Computed values

crystal, system, method, remark, "log10 of the backward rate constant in s⁻¹, including ZPE correction, at 125 °C", "log10 of the backward rate constant in s⁻¹, including ZPE correction, at 400 °C"
a Ga dangling bond (backed by three N) near the interface of SiO2 on the polar faces of GaN, "0.7 Å into the GaN from interface 1, the Ga face, (0001), of GaN against SiO2, total charge 0, reaction: Ga• + H2 → Ga-H + H", LC-ωPBE + transition-state theory with a kT/h prefactor, "one path at one site in one model; the released atom ends up bonded, not free; more than one step, with one saddle converged; not checked against measurements", 6.0, 9.1
O vacancy in the interfacial region of orthorhombic Hf0.5Zr0.5O2(100) on amorphous SiO2, "5.0 Å into the amorphous SiO2 from interface 1, total charge +1, reaction: Si-H-Si → Si-Si + H on a nearby anion", HSE06 + transition-state theory with a kT/h prefactor, one path at one site in one model; the end differs between HSE06 and r2SCAN; not checked against measurements, 7.7, 10.0
Si(001) surface covered with Si4O5N2, "Si dangling bond (backed by three Si, a model of the Pb1 centre) near the interface, 1.0 Å into the Si from interface 2, total charge 0, reaction: Si• + H2O → Si-OH + H", HSE06 + transition-state theory with a kT/h prefactor, "one path at one site in one model; the bonds that change differ from those named; the released atom ends up bonded, not free; not checked against measurements", 8.1, 10.3
Si dangling bond bonded to two C atoms and one N atom near the interface between nitrided SiO₂ and 4H-SiC(112̄0), "0.6 Å into the 4H-SiC from interface 1, total charge 0, reaction: Si• + H2O → Si-OH + H", RPBE + transition-state theory with a kT/h prefactor, "one path at one site in one model; an end point may not be fully relaxed; more than one step, with one saddle converged; the path dips below its end; not checked against measurements", 3.5, 7.6
N vacancy close to the GaN(0001)/Al2O3 interface, "6.2 Å into the GaN from interface 2, the N face, (000-1), of GaN against Al2O3, total charge +1, reaction: the N vacancy + H2 → 2 H on its cations", HSE06 + transition-state theory with a kT/h prefactor, one path at one site in one model; not checked against measurements, -12.6, -1.9
near-interface Ge dangling bond with two Si and one Ge back-bonds at SiO2 on strain-relaxed Si0.5Ge0.5(001), "0.9 Å into the Si0.5Ge0.5 from interface 1, total charge 0, reaction: Ge• + H2O → Ge-OH + H", HISS + transition-state theory with a kT/h prefactor, "one path at one site in one model; the released atom ends up bonded, not free; the products have a lower arrangement; not checked against measurements", 7.3, 9.9
an O vacancy near the interface of amorphous Al2O3 on amorphous InGa3Zn2O8, "2.6 Å into the amorphous InGa3Zn2O8 from interface 1, total charge +1, reaction: H in the O vacancy → the vacancy + H on a nearby anion", HISS + transition-state theory with a kT/h prefactor, one path at one site in one model; the products have a lower arrangement; not checked against measurements, 3.4, 7.5
silicon dangling bond back-bonded to one oxygen and two germanium atoms near the interface of HfO2/SiO2 on Si0.75Ge0.25(001) biaxially strained to match silicon, "0.4 Å into the Si0.75Ge0.25 from interface 4, the lower (001) face of Si0.75Ge0.25 against SiO2, total charge 0, reaction: among the atoms of Si-Cl + H2O, a step that breaks Si-Cl and forms Si-O, Hf-Cl and Cl-H", r²SCAN+rVV10 + transition-state theory with a kT/h prefactor, one path at one site in one model; a more direct path may be much lower; not checked against measurements, -5.3, 2.4